DFT results

## orthorhombic TiSi2 in Fddd, orthorhombic, Ni dissolved, rich conditions defined by equilibrium with the elemental solids or by vacancy formation energies falling to zero, other intermetallic or compound phases disregarded
RPBE on r2SCAN geometries results
remark: the same calculation in r2SCAN missed its lab check
equilibrium activation energy of diffusion by Si vacancies, from its most stable site (Ti-rich): 1.96 eV
equilibrium activation energy of diffusion by Si vacancies, from its most stable site (Si-rich): 3.31 eV

## orthorhombic NiSi in Pnma, orthorhombic, Ga dissolved, rich conditions defined by equilibrium with the elemental solids or by vacancy formation energies falling to zero, other intermetallic or compound phases disregarded
PBEsol on r2SCAN geometries results
remark: the same calculation in r2SCAN missed its lab check; this route is in doubt
equilibrium activation energy of diffusion by Si vacancies, from its most stable site (Ni-rich): 2.56 eV
equilibrium activation energy of diffusion by Si vacancies, from its most stable site (Si-rich): 3.74 eV

## hexagonal TaSi2 in P6_222, hexagonal, Pt dissolved, rich conditions defined by equilibrium with the elemental solids or by vacancy formation energies falling to zero, other intermetallic or compound phases disregarded
PBEsol on r2SCAN geometries results
remark: the same calculation in r2SCAN missed its lab check
equilibrium activation energy of diffusion by Si vacancies, from its most stable site (Ta-rich): 2.37 eV
equilibrium activation energy of diffusion by Si vacancies, from its most stable site (Si-rich): 3.76 eV

## tetragonal MoSi2 in I4/mmm, tetragonal, Al dissolved, rich conditions defined by equilibrium with the elemental solids or by vacancy formation energies falling to zero, other intermetallic or compound phases disregarded
PBEsol on r2SCAN geometries results
remark: the same calculation in r2SCAN missed its lab check; may not be converged with the cell's size; this route is in doubt
equilibrium activation energy of diffusion by Si vacancies, from its most stable site (Mo-rich): 2.41 eV
equilibrium activation energy of diffusion by Si vacancies, from its most stable site (Si-rich): 3.32 eV

## CoSi2 in Fm-3m, dissolved Al, rich limits set by the pure elements or spontaneous vacancies, ignoring other compounds
PBEsol on r2SCAN geometries results
remark: the same calculation in r2SCAN missed its lab check; this route is in doubt
equilibrium activation energy of diffusion by Si vacancies, from its most stable site (Co-rich): 3.36 eV
equilibrium activation energy of diffusion by Si vacancies, from its most stable site (Si-rich): 4.22 eV